Formula & Space group & System & Functional & Remark & Surface energy σ [J m⁻²] \\
\hline
Cs2CeCl6 & P-3m1 & (0001) surface, 18.0 Å film & PBEsol+U & doubtful: it includes the strain energy of another functional's geometry & 0.05 \\
Ge1 W1 Zr1(100) surface & #62 & thickness t = 14.0 Å & DFT (r2SCAN) & - & 3.00 \\
Al1 Ca2 Zn3(010) surface & #8 & thickness t = 4.5 Å & MACE-MPA-0 (machine-learned potential) & - & 0.82 \\
Al1 Ni1 Sc2(110) surface & #123 & thickness t = 9.1 Å & DFT (LDA) & doubtful: it includes the strain energy of another functional's geometry & 1.60 \\